| crystal | space group | system | lab value | functional | result |
|---|---|---|---|---|---|
| Bi4GeS4 | P-3m1 | - | - | Meep, on r2SCAN+D4 | ER of the wire-grid polarizer (WGP) at 193 nm 5.2 dB; wire-grid transmission for the passed polarisation at 193 nm 21 % |
| SnGa4Sb2Se(1 2 1) surface | I-4 | - | - | r2SCAN | surface formation energy 0.56 J/m2 |
| Sr2Zn6Si3 | P-62m | - | - | r2SCAN | theoretical density 5.13 g/cc; E_hull (compound itself excluded from the hull) 18 meV atom⁻¹; cohesive energy per atom 2.73 eV/atom; electronic DOS g(EF) 0.19 per eV per atom |
| In3Se2 | R-3m | - | - | r2SCAN+rVV10 | ωp,a 3.85 eV; unscreened plasma frequency along b 3.85 eV; plasma frequency ωp along c 3.60 eV; maximum plasma frequency over all directions 3.85 eV |
| NiKSbO4 | C2 | - | - | r2SCAN+U | largest atomic magnetic moment 1.69 μB; saturation magnetization 0.00 T; energy of the lowest non-ferromagnetic order relative to the ferromagnetic state -2 meV per magnetic atom |
| silver gallium telluride | I-42d | gap: HSE06, wavelength: 589, thickness: 500 | - | r2SCAN with spin-orbit coupling, by independent particles and with the shift to HSE06's gap, at long wavelengths | zero-frequency IPA refractive index n(0) including spin–orbit interaction 3.05; Δn(ω→0) (IPA+SOC) 0.000 |
| cesium tetrachloromanganate(II) | I4/mmm | - | - | r2SCAN+DMFT at 600 K with no U on the anions | DMFT absorption onset (α = 5 μm⁻¹) in the insulating state 5.2 eV; DMFT-calculated solar absorptivity of the insulator at a film thickness of 200 nm 0.00 %; absorption coefficient at a wavelength of 633 nm from dynamical mean-field theory 0.0 per μm; reflectivity at 633 nm (DMFT) 8 %; computed paramagnetic bandgap Eg in the dynamical mean-field theory optics calculation 3.9 eV |
| Fe3Ir5 | Cmmm | - | - | PBEsol | maximum spin polarization of the phonon-limited current over all directions 0.00 %; absolute value of the average spin polarisation of the phonon-limited current 0.00 %; phonon contribution to the resistivity at T = 300 K along the best-conducting axis 42.78 micro-ohm cm |
| Al2V3C | P4132 | - | - | r2SCAN | minimum over directions of the phonon-limited resistivity ρ at 300 K (r2SCAN, with SOC correction if any) 96.74 micro-ohm cm |
| B1 indium nitride | - | - | InN (P63mc): thermal conductivity 1.2 W/(cm K) | Boltzmann equation in r2SCAN | r2SCAN BTE coherent share of κ_lat at 300 K 2.00 %; κph anisotropy ratio (max/min, 300 K, r2SCAN-BTE) 1.00; smallest principal value of the lattice thermal conductivity tensor at 300 K from the Boltzmann transport equation with r²SCAN 14.57 W/m-K; r2SCAN Boltzmann-equation mean phonon linewidth relative to frequency at 300 K 4.60 %; Tr(κL)/3 at 300 K from DFT (r2SCAN) and the Boltzmann transport equation 14.57 W/m-K; average lattice thermal conductivity at 300 K for a grain size of 20 nm (r2SCAN) 5.41 W/m-K |
| Si2Se | Cmcm | temperature: 300, mass of: Se, mass: 200.6 | - | Boltzmann equation in r2SCAN+rVV10, with Se's mass set to 200.6 | mean phonon Γ/ω at 300 K (r2SCAN BTE, atomic mass of one species altered) 0.67 %; off-diagonal share of the phonon thermal conductivity at 300 K from r2SCAN Boltzmann transport with one atomic species assigned a different mass 0.30 %; Γ_4ph/Γ_total of heat-carrying phonons at 300 K (r2SCAN, BTE, mass of one element changed) 11.5 %; mean free path Λ50 at which the normalized cumulative κ_lat reaches 0.5 (r²SCAN BTE, one element's mass modified, T = 300 K) 39.8 nm |
| NiNb2Si2 | Immm | - | - | r2SCAN with the coupling to phonons | linear specific heat coefficient γel (r2SCAN, incl. any SOC correction) 3.27 mJ/(mol K²) |
| Zn2GeS4 | I-42m | - | - | HSE06 with spin-orbit coupling where it matters, at 300 K | electron density-of-states effective mass (HSE06) 0.31 mₑ |
| AlGaCu2Te4 | I-4 | - | - | r2SCAN | heat of formation -0.38 eV/atom |
| HfZr3O8 | P1 | - | - | r2SCAN | r2SCAN Boltzmann-transport lattice thermal conductivity κl along the best-conducting direction at 300 K 8.84 W/m-K |
| Mg14CdZnO16 | P4/mmm | (001) surface | - | r2SCAN | surface formation energy 0.97 J/m2 |